[DFT-HSE06] intermetallic AgSn2Bi(0 0 1) surface (Cmcm), film thickness 8.5 Å (remark: doubtful): workfunction = 4.3 eV
[DFT-PBEsol] intermetallic Zr2VCo3(10-10) surface (P63/mmc), film thickness 4.3 Å: workfunction = 3.7 eV
[BEEF-vdW] intermetallic Mo3Ru5(11-20) surface (P-6m2), film thickness 6.8 Å: workfunction = 4.4 eV
[DFT-HSE06] Hf3NiGe2 (hafnium nickel germanide) (Pnma), (1 0 0) surface plane, film thickness 10.6 Å: workfunction = 4.3 eV
[DFT-HSE06] intermetallic MgRh2Zn2(1 0 0) surface (P4/mbm), film thickness 3.4 Å: workfunction = 4.2 eV
[DFT-PBEsol] Cr8N (chromium nitride) (P42/mnm), (1 0 0) surface plane, film thickness 4.1 Å: workfunction = 4.9 eV
[DFT-PBEsol] WRh2 (Pnma), (010) surface, 8.7 Å film: workfunction = 5.1 eV
[DFT (LDA)] Ti3AlO (titanium aluminum oxide) (Cmcm), (1 1 0) surface plane, film thickness 11.6 Å: workfunction = 3.7 eV
[DFT-r2SCAN] intermetallic AgIn5, (010) slab, approx. thickness 13 Å, Pb instead of the outermost In: workfunction = 3.6 eV
[r2SCAN+SOC] AgCuIn2Bi2 (F222), (110) surface, 4.8 Å film (remark: doubtful): workfunction = 4.1 eV
[r2SCAN+rVV10] NiVO4 (nickel vanadium oxide) (C2/c), (1 1 0) surface plane, film thickness 13.6 Å (remark: doubtful: the run may have ended in a false, metastable or unconverged electronic or spin state): workfunction = 7.9 eV
[DFT-PBEsol] intermetallic TaRh2Al(1 0 0) surface (I4/mmm), film thickness 4.0 Å: workfunction = 4.6 eV
[DFT-HSE06] IrPdGe2 (iridium palladium germanide) (Pmn21), (0 1 0) surface plane, film thickness 11.1 Å: workfunction = 4.7 eV
[DFT-PBEsol] intermetallic Mg3Au2In(1 0 1) surface (P4/mmm), film thickness 9.4 Å: workfunction = 3.9 eV
[DFT-HSE06] intermetallic Mg2Ir2Al(0 1 0) surface (Immm), film thickness 5.6 Å: workfunction = 3.8 eV
[r2SCAN+rVV10] intermetallic SrMg3Cu(0 0 1) surface (P21/m), film thickness 13.7 Å: workfunction = 3.8 eV
[DFT-r2SCAN] intermetallic PdAg2(0 0 1) surface (Pnma), film thickness 9.1 Å (remark: doubtful): workfunction = 4.5 eV
[DFT-r2SCAN] Mo3InS3 (molybdenum indium sulfide) (P63/m), (0001) surface plane, film thickness 6.6 Å: workfunction = 4.5 eV
[DFT-PBEsol] PtPdTe4 (platinum palladium telluride), (110) slab, thickness: approx. 12 Å, indexing: ordered cell: workfunction = 4.8 eV
[HSEsol] V4Ni2P3, (010) film, about 10 Å thick ({10-10} on the underlying hexagonal axes), with Ta for the outermost V: workfunction = 4.0 eV
[DFT (LDA)] Ti3GaN (titanium gallium nitride) (P4/mbm), (1 0 0) surface plane, film thickness 11.3 Å: workfunction = 2.7 eV
[DFT (LDA)] ordered In0.6Al0.4P(1 0 0) surface (C2/m), film thickness 16.2 Å: workfunction = 4.9 eV
[DFT-r2SCAN] Ti3TaC2N2(11-20) surface (R-3m), film thickness 7.6 Å: workfunction = 3.5 eV
[DFT (LDA)] Zr3CoGe2 (zirconium cobalt germanide) (Pnma), (0 0 1) surface plane, film thickness 15.6 Å: workfunction = 4.2 eV